PBEsol predicts that Na2Li2ZrSO3 in Cm (remark: doubtful: the cell and its end members may not have kept one structure) has an energy relative to the composition-weighted average of Na2Li2ZrO4 and Na2Li2ZrS4 in their C2/m forms of 24.61 meV atom⁻¹.